crystal & symmetry & method & remark & ω$_{max}$(Γ) [1/cm] \\
\hline
orthorhombic Mn$_2$GaAl & Pmmm & PET-OMat-S (machine-learned potential) & without LO-TO splitting & 319 \\
orthorhombic Ru$_2$CoNi & Pmmm & SevenNet-l3i5 (machine-learned potential) & without LO-TO splitting & 266 \\
rhombohedral InGaSe$_2$ & R3m & PET-MAD-S 1.6+D3(BJ) (machine-learned potential) & without LO-TO splitting & 269 \\
rhombohedral Cd$_4$HgS$_5$ & R3m & MACE-MPA-0 (machine-learned potential) & without LO-TO splitting & 273 \\
trigonal Au$_2$CuSn$_3$ & P-3m1 & DFT-PBEsol & without LO-TO splitting & 214 \\
rhombohedral Cd$_2$PI & R3m & DFT-PBEsol & without LO-TO splitting & 299 \\
tetragonal Al$_5$PAs$_4$ & I-4 & DFT-PBEsol & without LO-TO splitting & 406 \\
rhombohedral In$_5$P$_2$As$_3$ & R3m & PET-MAD-S 1.6 (machine-learned potential) & without LO-TO splitting & 323 \\